Calculated properties

bixbyite Y₂O₃, zirconium substitutional on yttrium paired with an yttrium vacancy defect (Zr_Y–Vac_Y), charge -2, on the Y site with 6 O at 2.28 Å and the Y site with 6 O at 2.25 to 2.33 Å, atom: O with 3 Y at 2.13 to 2.24 Å, 2.6 Å from the defect by r2SCAN meta-GGA -> O Bader charge q (ground state) -1.42 e, shift in the QTAIM atomic charge of O from its value in the defect-free crystal 0.05 e